Calculated properties

r²SCAN gives AgB (space group I4/mmm) a lowest optical phonon at the zone centre (negative if imaginary) of 95.18 cm⁻¹, a resistivity from phonons at 300 K (in the basal plane) of 11.07 μΩ cm, a resistivity from phonons at 300 K (along c) of 18.39 μΩ cm, an electron-phonon coupling constant λ of 0.428 and an electrons' mean free path at 300 K of 9.331 nm.
MACE-MPA-0 (machine-learned potential) gives the hafnium ruthenium copper silicide HfRuCuSi2 (space group I-4m2) a lowest optical phonon at the zone centre (negative if imaginary) of 90.40 cm⁻¹.
PBEsol predicts that the tungsten nickel boride WNiB (space group Cmcm) has a lowest optical phonon at the zone centre (negative if imaginary) of 147.8 cm⁻¹, an electron-phonon coupling constant λ of 0.342 and an electrons' mean free path at 300 K of 7.123 nm.
HSE06 predicts that intermetallic V4Cr (space group R-3m) has a lowest optical phonon at the zone centre (negative if imaginary) of 216.5 cm⁻¹.
r²SCAN predicts that the cesium rubidium cadmium phosphide CsRbCd2P2 (space group P4mm) (-1.6% biaxial strain in the (001) plane) has a lowest optical phonon at the zone centre (negative if imaginary) of 60.81 cm⁻¹.
PET-OMat-S+D3(BJ) (machine-learned potential) gives the magnesium cadmium mercury telluride MgCd2Hg2Te5 (space group R3m) (+2% biaxial strain in the (0001) plane) a lowest optical phonon at the zone centre (negative if imaginary) of 15.67 cm⁻¹.
r²SCAN gives Y2Ge2O7 (yttrium pyrogermanate) (space group C2/m) a lowest optical phonon at the zone centre (negative if imaginary) of 41.25 cm⁻¹, a mean electronic relative permittivity of 3.272 and a long-wavelength refractive index (mean over directions) of 1.809. In experiments on Y2Ge2O7 (P41212), the refractive index is 1.84.
HSE06 gives the magnesium gold fluoride MgAuF4 (space group P2_1/c) a lowest optical phonon at the zone centre (negative if imaginary) of -455.2 cm⁻¹.
PBEsol predicts that RuCu8 (space group I4/mmm) (on the lattice of RuNi8) has a lowest optical phonon at the zone centre (negative if imaginary) of 163.2 cm⁻¹.
PBEsol gives BaSrZn (space group F-43m) a lowest optical phonon at the zone centre (negative if imaginary) of 89.87 cm⁻¹, an electron-phonon coupling constant λ of 0.799 and an electrons' mean free path at 300 K of 1.939 nm.
SevenNet-l3i5 (machine-learned potential) gives CaLaSe2 (space group R-3m) a lowest optical phonon at the zone centre (negative if imaginary) of 99.19 cm⁻¹.
HSE06 gives ZrSi2C3 (space group Imm2) (-1.5% uniaxial strain along [010]) a lowest optical phonon at the zone centre (negative if imaginary) of 172.5 cm⁻¹.